Calculated properties

Within r2SCAN+rVV10, Nb_{W} in hexagonal ditungsten trinitride (sublattice concentration 1/16) is found to have a density of states within about 0.4 eV of the Fermi level of 0.354 states/eV per atom. Within v2-sregTM, neutral V_{Al} in La6Al2O in Fm-3m (supercell size: 36 atoms) is found to have a density of states within about 0.4 eV of the Fermi level of 1.185 states/eV per atom. MoVPt2Se8 in P2 was studied in vdW-DF-cx, where its density of states within about 0.4 eV of the Fermi level equals 0.386 states/eV per atom, its spin polarisation near the Fermi level equals -11.44 % and its largest spin moment on one atom equals 1.082 μB. Within DFT-HSE06, Ga substituting for In in CoCuIn in Cmcm (1 in 8) (remark: doubtful: the run may have ended in a false, metastable or unconverged electronic or spin state) is found to have a density of states within about 0.4 eV of the Fermi level of 0.304 states/eV per atom, a spin polarisation near the Fermi level of -4.99 %, a net spin moment of the cell of 0.465 μB and a largest spin moment on one atom of 2.120 μB.